Calculated properties

RaSr4Ti5O15 [P4/mmm]; r²SCAN; distance to the next valence band 0.00 eV
monoclinic NaSr2IO6 [P21/c]; r²SCAN; distance to the next valence band 0.00 eV
monoclinic Cs2KGaI4 [P2/m]; r2SCAN+rVV10; distance to the next valence band 0.77 eV
hexagonal KAs4O6(N3) [P6/mmm]; r²SCAN; distance to the next valence band 0.41 eV
monoclinic Ag2SeS3 [Cc]; r²SCAN; distance to the next valence band 0.04 eV
triclinic C9H8O4S [P-1]; r2SCAN+rVV10; distance to the next valence band 0.07 eV
tetragonal NaSr2YF8 [I-4m2]; r²SCAN; distance to the next valence band 0.04 eV
RbLiTiS3 [C2/c]; r²SCAN; distance to the next valence band 0.10 eV